## bare cubic TaN(100), distorted, etch step *NH2 + *NH → *N + NH3(g) (NH3 forming from NH2 and a neighbouring NH; once the site has reacted with 3 HCl), 1.54 nm^2 surface supercell
r2SCAN+rVV10 results
remark: other bonds change too; the ideal slab's distortion is peculiar to this cell; the initial surface may have a lower form; the reference surface relaxed to a lower form
ΔZPE of reaction with the products at infinite separation: -0.11 eV